{"formula": "cristobalite-type BAsO4", "xc": "r2SCAN", "theoretical Eg^dir [eV]": 5.556}
{"formula": "Ge3Si2", "sg": "R3m", "case": "+1.5% biaxial strain in the (100) plane", "xc": "vdW-DF-C09", "theoretical Eg^dir [eV]": 0.389}
{"formula": "Rb2O6IBr", "sg": "R3m", "case": "+1.5% biaxial strain in the (10-10) plane, other dimensions held", "xc": "HSE06@PBE", "theoretical Eg^dir [eV]": 4.734}
{"formula": "Mg3CdZn4O8", "sg": "Pm", "case": "[001] axis strained by +2%, remaining dimensions unchanged", "xc": "r2SCANh", "theoretical Eg^dir [eV]": 2.169}
{"formula": "CaYAlO4", "sg": "I4mm", "xc": "PBE0@PBE", "theoretical Eg^dir [eV]": 6.744}
{"formula": "cubic CaSnO3", "case": "keeping the PbSnO3 lattice", "xc": "GW (G0W0@PBE)", "theoretical Eg^dir [eV]": 3.894}
{"formula": "Pb3SnNb2O9", "sg": "P-3m1", "xc": "PBEsol", "theoretical Eg^dir [eV]": 1.504}
{"formula": "CaMg2PBi", "sg": "P3m1", "case": "under biaxial strain of +3.6% in the (11-20) plane", "xc": "PBE", "theoretical Eg^dir [eV]": 0.234}
{"formula": "In2AlN3", "sg": "P-3m1", "case": "ε_[11-20] = -1.2%, uniaxial", "xc": "HSE06@PBE", "theoretical Eg^dir [eV]": 1.871}
{"formula": "GeSi3O8", "sg": "Immm", "case": "+0.75% biaxial strain in the (001) plane", "xc": "HSE06@PBE", "theoretical Eg^dir [eV]": 5.700}
{"formula": "ZnCd5Te6", "sg": "P31m", "xc": "SCAN", "theoretical Eg^dir [eV]": 1.024}
{"formula": "K2TaNbO6", "sg": "P4/mmm", "case": "at p = 8 GPa", "xc": "rev-vdW-DF2", "theoretical Eg^dir [eV]": 1.988}